Computed values

| Crystal | System | Method | Remark | log10 of the uptake rate on W(110) over that on hydroxylated Si₃N₄ at 150 °C | log10 of the uptake rate on W(110) over that on hydroxylated Si₃N₄ at 250 °C | log10 of the uptake rate on W(110) over that on hydroxylated Si₃N₄ at 350 °C |
|---|---|---|---|---|---|---|
| bare W(110) versus β-Si3N4(0001) with 6.0 OH and 6.0 NH per nm² | initial uptake of tetrakis(dimethylamido)hafnium after the inhibitor 3-hexyne (100 Pa; a layer with a one-molecule gap in each cell wherever it stays), precursor at 10 Pa | transition-state theory on r2SCAN+rVV10 (no better than guessing on published processes) | this method missed its lab check on sticking probabilities; first steps on ideal surfaces, not a film's selectivity; the slab has a lower form; this approach missed its lab check on selectivity; uptake on W(110) is rough | -7.4 | -8.1 | -8.4 |